Compound; Space group; System; Method; Remark; Result
Mn4Co3Ni; I4/mmm; -; PBEsol+DMFT; -; calculated band gap 0.00 eV
Y3Ge4; Cmcm; -; r2SCAN; -; "lattice constant a 4.073 Å; lattice constant b 10.67 Å; lattice constant c 14.26 Å; density 5.974 g/cm³; mean distance to the nearest neighbour 2.784 Å; mean distance from Ge to its 8 nearest neighbours 2.929 Å"
Rh3Pb2S2; R-3m; Sb_{Pb} (6-fold site), 1 in 8; SCAN; doubtful: the average over energy may be far from the value at the Fermi level itself, and can even change the other way; density of states within about 0.4 eV of the Fermi level 0.516 states/eV per atom
Ag3In; C2/m; Cd_{In}, 1 in 8; r²SCAN+SOC; -; density of states within about 0.4 eV of the Fermi level 0.296 states/eV per atom
wurtzite BP; P63mc; Pd substituting for B, 1 in 36; r2SCAN; doubtful; substitution energy 3.65 eV
Hf3TiS7Se; Cm; V_{S} (q = 0) (site 6 of 7), 36-atom cell; LDA; -; "net spin moment of the cell 0.004 μB; largest spin moment on one atom 0.002 μB"
ordered HfS0.8Se1.2; P-1; Te_{S} (site 2 of 2), 1 in 8; r²SCAN+D3(BJ); -; substitution energy 1.50 eV
PtNiPb2O6; R3; Fe_{Pb} (site 2 of 2), 1 in 6; PBEsol+U; not the ground state; "density of states within about 0.4 eV of the Fermi level 0.229 states/eV per atom; spin polarisation near the Fermi level -6.90 %; net spin moment of the cell 10.42 μB; largest spin moment on one atom 4.288 μB"